Simulation summary

Si0.72C0.28 glass (ρ = 2.301 g/cm³) by r2SCAN+rVV10 (remark: a learned potential made the glass) => Young's modulus 139.011 GPa, mean bond length 2.140 Å, formation energy 0.284 eV/atom, pressure -7.347 GPa